r2SCAN ΔSCF on r2SCAN+rVV10 geometries run on W(110), with half a layer of O in threefold hollows (2×1), surface W atom (bonded to 2 O and 10 W, and to O of the adsorbate; 1.1 Å below the adsorbate-free surface's top heavy atom) beside the adsorbed product of the step MeOH → OMe* + H* (MeOH dissociates at a bond to H), coverage 0.88 per nm² (remark: its lab check passed, but had no case like this; the product may have lower forms) finished: E_B(W 4f7/2) (E_F = 0, calibrated to one experimental line) = 31.94 eV, W 4f7/2 binding energy shift relative to the substrate peak = 0.55 eV, initial-state part of BE(W 4f7/2) − BE(substrate W 4f7/2) = 0.67 eV, W 4f7/2 XPS shift due to final-state effects, measured from the substrate's own peak = -0.12 eV